First-principles data

Crystal & Symmetry & System & Functional & Remark & Result \\
\hline
Dy$_{2}$S$_{4}$Zn & Pnma, no. 62 & Ni$_{\mathrm{Zn}}$ & r2SCAN with HSE06 band edges & 4f levels left out & trap level E$_{t}$ − E$_{v}$ (+1/0) 0.58 eV; trap depth E$_{c}$ − E$_{t}$ (+1/0) 2.74 eV; trap level E$_{t}$ − E$_{v}$ (0/−1) 2.06 eV; trap depth E$_{c}$ − E$_{t}$ (0/−1) 1.27 eV; trap level E$_{t}$ − E$_{v}$ (−1/−2) 2.86 eV; trap depth E$_{c}$ − E$_{t}$ (−1/−2) 0.47 eV \\
Ni2TiO4 & Fd-3m & (110) surface, ending in half a plane of NiO2 over NiTiO2, from the bulk band edges & r2SCAN+U & - & CBM depth below vacuum 2.97 eV \\
tetradymite (Bi$_{2}$STe$_{2}$) & - & Ni$_{\mathrm{Bi}}$ & r2SCAN+rVV10 with HSE06 band edges & - & trap level E$_{t}$ − E$_{v}$ (+1/0) 0.01 eV; trap depth E$_{c}$ − E$_{t}$ (+1/0) 0.77 eV; trap level E$_{t}$ − E$_{v}$ (0/−1) 0.23 eV; trap depth E$_{c}$ − E$_{t}$ (0/−1) 0.55 eV \\
τ7-Al$_{3}$Fe$_{2}$Si$_{3}$ & - & (010) facet, Al termination above Fe$_{4}$Al$_{4}$Si$_{6}$ & DFT (r2SCAN) & - & work function φ 4.50 eV \\
Cd$_{2}$HgS$_{3}$ & Cmc2$_{1}$, no. 36 & (100) facet, HgS termination above CdS, from the bulk band edges & r2SCAN+rVV10 & - & VBM depth below vacuum 5.58 eV \\
Ca$_{2}$Se$_{3}$Sr & P-3m1, no. 164 & V$_{\mathrm{Se}}$, site 1b at 0 0 0.5 & r2SCAN+rVV10 with HSE06 band edges & further charges may be stable & ZPL energy for electron capture by the +2 charge state 1.60 eV; lattice relaxation energy for electron capture by the +2 charge state 0.50 eV; ⟨ħω⟩ (e⁻ capture, initial q = +2) 23 meV; lower-bound estimate of the Huang–Rhys parameter S for electron trapping in charge state +2 21.5; configuration-coordinate crossing-point barrier for electron capture by the +2 charge state 0.61 eV; peak emission energy E$_{em}$ for electron capture at charge +2 (if radiative) 1.10 eV \\
As$_{3}$Be$_{2}$PSn$_{2}$ & C2, no. 5 & O$_{\mathrm{As}}$, site 4c at 0.25 0.74 0.7 & r2SCAN with HSE06 band edges & further charges may be stable & trap level E$_{t}$ − E$_{v}$ (+1/−1) 0.13 eV; trap depth E$_{c}$ − E$_{t}$ (+1/−1) 1.23 eV; trap level E$_{t}$ − E$_{v}$ (−1/−2) 1.13 eV; trap depth E$_{c}$ − E$_{t}$ (−1/−2) 0.23 eV \\
Na$_{3}$NpO$_{4}$(OH)$_{2}$·6H$_{2}$O & C2/c, no. 15 & - & r2SCAN+rVV10 & - & exfoliation energy of the unrelaxed monolayer 52.2 meV/Å²; interlayer spacing in the crystal 5.03 Å; shortest interlayer contact distance d$_{min}$ 1.77 Å \\